Compound & Space group & Functional & Remark & Incompressibility [GPa] \\
\hline
trigonal ReVS3Te & P3m1 & rVV10 & - & 50 \\
tetragonal LaY4Au & P4/mmm & SevenNet-0 (machine-learned potential) & - & 46 \\
cubic HfOsCoGa & F-43m & PET-OMat-S (machine-learned potential) & - & 191 \\
tetragonal Y6Ru4AgAu & I4/mmm & PET-OMAD-S (machine-learned potential) & - & 97 \\
cubic Pd7Sn & Fm-3m & MACE-MPA-0 (machine-learned potential) & - & 144 \\
trigonal TiNb2Ta2N5 & P3m1 & PET-OMAD-S (machine-learned potential) & - & 294 \\
tetragonal Ti4AgAl5 & P4/mmm & PET-OMat-S (machine-learned potential) & - & 107 \\
orthorhombic NiZnGa & Amm2 & PBEsol & - & 118 \\
Cs4TlF5 & I4 & PET-MAD-S 1.6 (machine-learned potential) & - & 23 \\
CsKRb2Li4Te4 & I4mm & optPBE-vdW & - & 19 \\
BeMgSn2P4 & I-42m & PBEsol & - & 70 \\
orthorhombic KRb3Cl4F4 & Amm2 & PBEsol & - & 22 \\
rhombohedral MgCdSeTe & R3m & PBEsol & - & 42 \\
Y6N3S2O & C2/m & SevenNet-l3i5 (machine-learned potential) & - & 135 \\
trigonal Hg2Zn2S3Te & P3m1 & PBEsol & - & 58 \\
zinc-blende SiGe & - & AFQMC & - & 93 \\
Mg4RhAg & P4/mmm & HSE06 & - & 63 \\
rhombohedral CaAgSI & R-3m & PET-OMat-S+D3(BJ) (machine-learned potential) & - & 33 \\
tetragonal WTi4C5 & I4/m & PET-OMAD-S (machine-learned potential) & - & 272 \\
tetragonal Mg2NiPd3Al2 & I4mm & PBEsol & - & 124 \\
tetragonal Ti5Fe & P4/mmm & MACE-MPA-0 (machine-learned potential) & - & 142 \\
triclinic AuInTe2 & P1 & HSE06 & - & 15 \\
tetragonal La2Ru2GeSi & P4mm & PBEsol & - & 79 \\
orthorhombic TaRu4Al3 & Pmmm & PBEsol & - & 234 \\
LuIn2Al & P4/mmm & PBEsol & - & 69 \\
tetragonal YZrIr2Al & I-4m2 & MACE-MPA-0 (machine-learned potential) & - & 131 \\
rhombohedral Ag2SnCdCl6 & R3 & LDA & - & 52 \\
orthorhombic TaPd2 & Cmcm & PBEsol & - & 225 \\
tetragonal Ti2Ir3Al & P4/mmm & HSE06 & - & 255 \\
CaMg5N4 & C2 & PBEsol & - & 106 \\
ZrMoSi2 & P21/m & PET-OMat-S (machine-learned potential) & doubtful: it relaxed to a cell whose proportions differ from the given one's by over 8% & 170 \\
In5AlSb4As2 & P3m1 & PET-MAD-S 1.6 (machine-learned potential) & - & 48 \\